Computed values

Calculations on SrH(OH) in P21/m with AFQMC on cohesion (with the RPA's size correction) yield a cohesive energy by AFQMC of 3.75 eV per atom and a share of the cohesive energy that comes from correlation of 29 %.

With r²SCAN, we obtain for LiSm₂Ir₂ in Immm, #71 a density of 11.11 g/cm³, an energy above competing phases of -23 meV/atom and a states at Fermi level of 0.41 per eV per atom.

With derived from r2SCAN and from the RPA on formation and cohesion (on r2SCAN's orbitals), we obtain for ZrTi₂O in Cmmm, #65 a disagreement between the RPA's formation energy and the functional's of 0.047 eV per atom.

Calculations on cubic antiperovskite Mg₃PN with diffusion Monte Carlo on cohesion (with LDA's fixed nodes, against r2SCAN+rVV10) yield a correction by diffusion Monte Carlo to the cohesive energy of -0.23 eV per atom.

With HSE06, we obtain for Ra₂HBr₂F in P4/nmm, #129 a computed band gap of 4.81 eV.

With r²SCAN, we obtain for the CaCoN(101) surface in P4₂/mmc, #131 a surface energy of 1.37 J/m².

Calculations on CdAl₄P₄Se in R3m, #160 with r²SCAN yield a bulk modulus of 82 GPa.

Calculations on the Bi₂SeS₂(0001) surface in R-3m, #166 with r2SCAN+rVV10 yield an ionization potential of 6.40 eV.

Calculations on YAl₂N₃ in Cmc2₁, #36 with derived from r2SCAN and from AFQMC on cohesion (with the RPA's size correction) yield a cohesive energy by AFQMC per volume of 0.4809 eV/Å³.

With r²SCAN, we obtain for the Ni₄Au₂Si₇(20-1) surface in C2/m, #12 (ISPIN = 1) a surface energy of 1.49 J/m².

With r²SCAN, we obtain for Mo₅Ge₃ in I4/mcm, #140 (remark: the crystal is unstable) an energy given off on taking up solid S of 1.44 eV per S atom.

Calculations on magnesium cyanamide in I-42d, #122 with r²SCAN yield a shear modulus of 17 GPa and a Young's modulus of 48 GPa.